Simulation summary

Task: estimate the r²SCAN+rVV10 result for an unsupported 3-cation-layer (111) slab cleaved from ferroelectric o-HfO2 (Pca21) ([001] polar axis, 1×2 in-plane supercell, 1 extra O²⁻ on the positive surface and 1 missing from the negative surface per 90 Å²) (remark: not checked against measurements).
Answer: spacing between cation layers 1 and 2 (counted from the polarization's positive face) 2.956 Å and spacing between cation layers 2 and 3 (counted from the polarization's positive face) 2.931 Å

Task: estimate the r²SCAN+rVV10 result for a free-standing (111) film of 4 cation layers cut from monoclinic (P21/c) ZrO2 (bare) (remark: not checked against measurements).
Answer: spacing between cation layers 1 and 2 (counted from the surface, mean of both faces) 2.834 Å and spacing between cation layers 2 and 3 (counted from the surface, mean of both faces) 2.849 Å